With DFT (r2SCAN), we obtain for Ti5MnAl2 intermetallic (space group I4/mmm, No. 139) a plasma frequency of 2.93 eV, a rms Fermi velocity of 3.37 ×10⁵ m/s, a resistivity times mean free path of 19.8 ×10⁻¹⁶ Ω m², a lowest plasma frequency of 2.23 eV, a highest plasma frequency of 3.23 eV and a resistivity times mean free path along best axis of 16.5 ×10⁻¹⁶ Ω m².
With DFT (r2SCAN), we obtain for Ca7Al13 (space group P-3m1) a plasma frequency of 3.45 eV, a rms Fermi velocity of 4.70 ×10⁵ m/s, a resistivity times mean free path of 21.6 ×10⁻¹⁶ Ω m², a lowest plasma frequency of 2.06 eV, a highest plasma frequency of 3.97 eV and a resistivity times mean free path along best axis of 17.1 ×10⁻¹⁶ Ω m².